Simulation summary

FeSn$_2$ in #140, spin-polarized, FM
functional: rSCAN
net magnetic moment: 0.6 μB per atom

KCu3VS4 in P-43m
functional: optB86b-vdW
net magnetic moment: 0.1 μB per atom

La$_2$TiGaO$_6$ in #123
functional: HSE
net magnetic moment: 0.1 μB per atom

CoZnO$_2$ in #156, collinear AFM, moments changing sign from one (0001) plane to the next
functional: GGA-PBE
net magnetic moment: 0.0 μB per atom

VNbO4 in I-4m2, -2.25% uniaxial strain along [001]
functional: GGA-PBE
net magnetic moment: 0.3 μB per atom

MnPd$_2$Li in #225
functional: GGA-PBEsol
net magnetic moment: 1.1 μB per atom

Na$_2$CuO$_2$ in #71
functional: GGA-PBEsol
remark: doubtful: the run may have ended in a false, metastable or unconverged electronic or spin state
net magnetic moment: 0.0 μB per atom

CrZrCN in #160, -1% (0001) biaxial strain
functional: GGA-PBEsol
remark: not the ground state
net magnetic moment: 0.5 μB per atom